DFT results

* B2 IrAl (space group Pm-3m, no. 221), +1.5% (111) biaxial strain, out-of-plane dimension fixed: r2SCAN+rVV10 (remark: doubtful) mean Fermi velocity 4.342 10⁵ m/s
* tetragonal cesium superoxide (space group I4/mmm, no. 139): GGA-PBEsol mean Fermi velocity 1.017 10⁵ m/s